Simulation summary

[r²SCAN] Cu2RhTi3 (space group P4/mmm, no. 123): DOS near EF (about ±0.4 eV) = 0.946 states/eV per atom, spin polarization near the Fermi level = 1.02 %, largest on-site spin moment = 0.749 Bohr magnetons
[HSE] Ag6Al5 (space group Cm, no. 8), Pb incorporated on the Al sublattice (next to 4 Ag and 8 Al), 1 in 15: DOS near EF (about ±0.4 eV) = 0.275 states/eV per atom